formula	symmetry	functional	volume [Å³ per atom]
Nb2TaTi	Pmmm	r2SCAN+SOC	17.7
Zn3BeSe4	I-42m	r2SCAN	21.2
elpasolite InKCs2F6	-	r2SCAN	19.9
ordered Zr0.25Ti0.75S2	R-3m	SevenNet-0 (machine-learned potential)	20.8